DFT results

Compound, Symmetry, Case, Functional, Remark, Result
Hf2MoTl, Cmmm, -, HSE06, -, electronic density of states near the Fermi level (within about 0.4 eV) 0.394 states/eV per atom
Mg5ScPd3Zn3, Imm2, -, r2SCAN, -, electronic density of states near the Fermi level (within about 0.4 eV) 0.375 states/eV per atom
ordered Ba0.5Ca2.5GaO, I4/mmm, -, vdW-DF3-opt1, -, electronic density of states near the Fermi level (within about 0.4 eV) 0.471 states/eV per atom
ScRh2Si2, Fmmm, -, PBEsol, -, electronic density of states near the Fermi level (within about 0.4 eV) 0.426 states/eV per atom
NbRh2Al3, P4/mmm, -, r2SCAN-L, -, electronic density of states near the Fermi level (within about 0.4 eV) 0.385 states/eV per atom
NbW3Se7Te, P3m1, -, vdW-DF-cx, -, electronic density of states near the Fermi level (within about 0.4 eV) 0.294 states/eV per atom
Zn2Pd3PtSi4, C2, -, PBEsol, -, electronic density of states near the Fermi level (within about 0.4 eV) 0.303 states/eV per atom; G_VRH 49.02 GPa; E_Hill 131.7 GPa; highest zone-center phonon frequency of the computed cell 407.3 cm^-1; mixing energy relative to ZnPt2Si2 and ZnPd2Si2 in the C2/m structure -3.889 meV atom⁻¹; ν (Hill average) 0.343
TaIn2F8, C2/m, -, rev-vdW-DF2, -, electronic density of states near the Fermi level (within about 0.4 eV) 0.077 states/eV per atom
FeCoSn4, I422, -, vdW-DF-C09, -, electronic density of states near the Fermi level (within about 0.4 eV) 0.784 states/eV per atom; spin polarization near the Fermi level -35.89 %; largest on-site spin moment 1.888 Bohr magnetons
ordered Ta0.75Nb0.25Te2, R-3m, -, HSE06+D3(BJ), -, electronic density of states near the Fermi level (within about 0.4 eV) 0.495 states/eV per atom
La4SnSeS2, I-4m2, -, HSE06, -, electronic density of states near the Fermi level (within about 0.4 eV) 0.349 states/eV per atom; G_VRH 39.10 GPa; E_Hill 98.56 GPa; highest zone-center phonon frequency of the computed cell 244.7 cm^-1; mixing energy relative to La4SnSe3 and La4SnS3 in the I4/mmm structure 1.247 meV atom⁻¹; ν (Hill average) 0.260
HfTi2V6Mn3, Immm, -, AM05, -, electronic density of states near the Fermi level (within about 0.4 eV) 1.053 states/eV per atom
N2Te3O2, C2/c, -, rMGGAC, doubtful, electronic density of states near the Fermi level (within about 0.4 eV) 0.188 states/eV per atom
CrRh2Sn, I4/mmm, -, rev-vdW-DF2, -, electronic density of states near the Fermi level (within about 0.4 eV) 0.584 states/eV per atom; largest on-site spin moment 2.748 Bohr magnetons
Si4As7N, R3, -, r2SCAN, -, electronic density of states near the Fermi level (within about 0.4 eV) 0.163 states/eV per atom
Sn2C, I-4m2, -, HSE06, -, electronic density of states near the Fermi level (within about 0.4 eV) 0.254 states/eV per atom
Ba2SrLa3Ca6, I4mm, "+3% biaxial strain in the (110) plane, other dimensions held", HISS, -, electronic density of states near the Fermi level (within about 0.4 eV) 1.202 states/eV per atom; energy relative to the unstrained structure 8.825 meV atom⁻¹; avg. in-plane stress (+ = tension) 0.935 GPa
TaNbMo, I4/mmm, -, HSE06, -, electronic density of states near the Fermi level (within about 0.4 eV) 0.780 states/eV per atom; highest zone-center phonon frequency of the computed cell 248.9 cm^-1; mixing energy relative to TaMo2 and TaNb2 in the P4/mmm structure 18.55 meV atom⁻¹
ordered BaPdTe0.75Se0.25, Imm2, +1% biaxial strain in the (010) plane, BEEF-vdW, -, electronic density of states near the Fermi level (within about 0.4 eV) 0.072 states/eV per atom
TaPt2Se5Te, Cm, -, BEEF-vdW, -, electronic density of states near the Fermi level (within about 0.4 eV) 0.344 states/eV per atom
TaVB4, P6/mmm, 2 + 2 superlattice, r2SCAN, -, electronic density of states near the Fermi level (within about 0.4 eV) 0.360 states/eV per atom
NbAu, P4/mmm, -, HSE06, -, electronic density of states near the Fermi level (within about 0.4 eV) 0.604 states/eV per atom
Au2CuSbSe4, I-42m, -, PBEsol+D3, -, electronic density of states near the Fermi level (within about 0.4 eV) 0.489 states/eV per atom
LaPbO, P4/nmm, -, r2SCAN, doubtful, electronic density of states near the Fermi level (within about 0.4 eV) 0.280 states/eV per atom